Computed values

According to transition-state theory on r2SCAN on r2SCAN+rVV10 geometries, one H2O molecule in amorphous-phase GeS₂ (remark: not checked against measurements; a learned potential made the glass; uncertain by an order of magnitude or more; a real film may be far more permeable; in some cells a lower path may be missing, or what the saddle joins is unconfirmed, or the barrier is only a lower bound for its path, or one of the path's saddles is unconfirmed, so the barrier may be too low, or the top is approximate, as no saddle converged) has a base-10 logarithm of the dilute-gas permeability P in mol/(m s Pa) at 200 °C, median across 5 cells of -17.0 and a base-10 logarithm of the dilute-gas permeability P in mol/(m s Pa) at 400 °C, median across 5 cells of -16.4. At the transition-state theory on r2SCAN+rVV10 level, one Cl2 molecule in amorphous-phase TiSi₂O₆ (at one cell's bottleneck, in a ring of 4 Ti, 5 Si and 9 O atoms, centred 2.2 Å from the nearest atom of the undisturbed glass, closest contact Cl to O 2.61 Å) (remark: not checked against measurements; a learned potential made the glass; bonds of the glass change; for the intact gas, which may also react with the glass; counted from a lower form of the glass; a lower path may be missing; uncertain by an order of magnitude or more; a real film may be far more permeable) shows a base-10 logarithm of the gas permeability of that cell in mol/(m·s·Pa) at 200 °C in the dilute limit of -39.1, a base-10 logarithm of the gas permeability of that cell in mol/(m·s·Pa) at 400 °C in the dilute limit of -32.2 and a base-10 logarithm of the gas permeability of that cell in mol/(m·s·Pa) at 900 °C in the dilute limit of -25.1. According to transition-state theory on rev-vdW-DF2 on r2SCAN+rVV10 geometries, one Ar atom in amorphous SiO_x network with stoichiometry x = 1.5 (represented by Si₄₄O₆₆) (remark: not checked against measurements; the glass is a bond-switching model; uncertain by an order of magnitude or more; a real film may be far more permeable; in some cells the top is approximate, as no saddle converged) has a base-10 logarithm of the dilute-gas permeability P in mol/(m s Pa) at 25 °C, median across 5 cells of -36.8, a base-10 logarithm of the dilute-gas permeability P in mol/(m s Pa) at 200 °C, median across 5 cells of -28.5, a base-10 logarithm of the dilute-gas permeability P in mol/(m s Pa) at 400 °C, median across 5 cells of -24.2 and a base-10 logarithm of the dilute-gas permeability P in mol/(m s Pa) at 900 °C, median across 5 cells of -19.9. At the transition-state theory on r2SCAN+rVV10 level, one H2O molecule in amorphous MgSiO3 (at one cell's bottleneck, in a ring of 1 Mg, 5 Si and 6 O atoms, centred 1.23 Å from the nearest atom of the undisturbed glass, closest contact H to O 1.51 Å) (remark: not checked against measurements; a learned potential made the glass; bonds of the glass change; may hold only below about 10^-10 Pa; for the intact gas, which may also react with the glass; one of the path's saddles is unconfirmed, so the barrier may be too low; a lower path may be missing; uncertain by an order of magnitude or more; a real film may be far more permeable) shows a base-10 logarithm of the gas permeability of that cell in mol/(m·s·Pa) at 25 °C in the dilute limit of -33.2. At the transition-state theory on rev-vdW-DF2 on r2SCAN+rVV10 geometries level, one He atom in amorphous-phase GeSe (remark: not checked against measurements; a learned potential made the glass; uncertain by an order of magnitude or more; a real film may be far more permeable) shows a base-10 logarithm of the dilute-gas permeability P in mol/(m s Pa) at 25 °C, median across 5 cells of -25.2, a base-10 logarithm of the dilute-gas permeability P in mol/(m s Pa) at 200 °C, median across 5 cells of -20.8 and a base-10 logarithm of the dilute-gas permeability P in mol/(m s Pa) at 400 °C, median across 5 cells of -18.6. According to transition-state theory on r2SCAN+rVV10, one N2 molecule in amorphous-phase ZrSiO₄ (at the bottleneck of one simulation cell, centered 1.91 Å from the nearest atom of the unperturbed glass, shortest guest–host contact N···O 2.21 Å) (remark: not checked against measurements; a learned potential made the glass; bonds of the glass change; what the saddle joins is unconfirmed; the barrier is only a lower bound for its path; uncertain by an order of magnitude or more; a real film may be far more permeable) has a base-10 logarithm of the gas permeability of that cell in mol/(m·s·Pa) at 25 °C in the dilute limit of -53.2, a base-10 logarithm of the gas permeability of that cell in mol/(m·s·Pa) at 200 °C in the dilute limit of -39.4, a base-10 logarithm of the gas permeability of that cell in mol/(m·s·Pa) at 400 °C in the dilute limit of -32.3 and a base-10 logarithm of the gas permeability of that cell in mol/(m·s·Pa) at 900 °C in the dilute limit of -25.1. According to transition-state theory on r2SCAN+rVV10, one He atom in borosilicate glass with four B to 15 Si (modelled as Si30B8O72) (remark: not checked against measurements; the glass is a bond-switching model; uncertain by an order of magnitude or more; a real film may be far more permeable) has a base-10 logarithm of the dilute-gas permeability P in mol/(m s Pa) at 25 °C, median across 5 cells of -16.7, a base-10 logarithm of the dilute-gas permeability P in mol/(m s Pa) at 200 °C, median across 5 cells of -15.3, a base-10 logarithm of the dilute-gas permeability P in mol/(m s Pa) at 400 °C, median across 5 cells of -14.6 and a base-10 logarithm of the dilute-gas permeability P in mol/(m s Pa) at 900 °C, median across 5 cells of -13.8. At the transition-state theory on r2SCAN+rVV10 level, one NH3 molecule in amorphous As2Se3 (at one cell's bottleneck, centred 2.41 Å from the nearest atom of the undisturbed glass, closest contact H to Se 2.35 Å) (remark: not checked against measurements; a learned potential made the glass; may hold only below about 10^4 Pa; a lower path may be missing; uncertain by an order of magnitude or more; a real film may be far more permeable) shows a base-10 logarithm of the gas permeability of that cell in mol/(m·s·Pa) at 25 °C in the dilute limit of -22.7. At the transition-state theory on PBE0-D3(BJ) on r2SCAN+rVV10 geometries level, one Kr atom in amorphous-phase Sc₂O₃ (remark: not checked against measurements; a learned potential made the glass; uncertain by an order of magnitude or more; a real film may be far more permeable; in some cells a lower path may be missing, or counted from a lower form of the glass, or one of the path's saddles is unconfirmed, so the barrier may be too low) shows a base-10 logarithm of the dilute-gas permeability P in mol/(m s Pa) at 25 °C, median across 5 cells of -112.3, a base-10 logarithm of the dilute-gas permeability P in mol/(m s Pa) at 200 °C, median across 5 cells of -76.1 and a base-10 logarithm of the dilute-gas permeability P in mol/(m s Pa) at 400 °C, median across 5 cells of -57.7. At the transition-state theory on r2SCAN+rVV10 level, one N2 molecule in amorphous-phase HfAl₂O₅ (at one cell's bottleneck, in a ring of 4 Al, 2 Hf and 6 O atoms, centred 1.58 Å from the nearest atom of the undisturbed glass, closest contact N to O 2.06 Å) (remark: not checked against measurements; a learned potential made the glass; bonds of the glass change; for the intact gas, which may also react with the glass; the gas is partly an ion, which semilocal DFT favours; one of the path's saddles is unconfirmed, so the barrier may be too low; a lower path may be missing; uncertain by an order of magnitude or more; a real film may be far more permeable) shows a base-10 logarithm of the gas permeability of that cell in mol/(m·s·Pa) at 25 °C in the dilute limit of -109.6, a base-10 logarithm of the gas permeability of that cell in mol/(m·s·Pa) at 200 °C in the dilute limit of -74.9 and a base-10 logarithm of the gas permeability of that cell in mol/(m·s·Pa) at 400 °C in the dilute limit of -57.3.